compound & case & functional & remark & ¹⁷O NMR quadrupolar coupling parameter C_Q [MHz] \\
\hline
amorphous InGaZnO4 & O atom (bonded to 2 In and 2 Ga at 1.97 to 2.22 Å), defect-free, quenched sample 8 & LAK on r2SCAN geometries & such values missed their lab check; a learned potential made the glass & 1.91 \\